Simulation summary

Q: What does DFT (r2SCAN) give for Fe2IrZn (space group P4/mmm)?
A: The states at Fermi level with spin-orbit coupling is 0.46 per eV per atom and the cohesive energy with spin-orbit coupling is 4.41 eV/atom.

Q: What does DFT (r2SCAN) give for MgAu3Zn2 (space group Cmmm, No. 65)?
A: The calculated band gap is 0.00 eV.